DFT results

r2SCAN predicts that LaWN3 in R3c has an average volume per atom of 12.9 Å3/atom.
r2SCAN gives KCu4Sn2 in R-3m an average volume per atom of 20.8 Å3/atom.
r2SCAN gives bixbyite-type Zr$_2$ON$_2$ in Ibca, #73 an average volume per atom of 13.0 Å3/atom.
r2SCAN gives K3VO4·2H2O in I-42d an average volume per atom of 13.5 Å3/atom.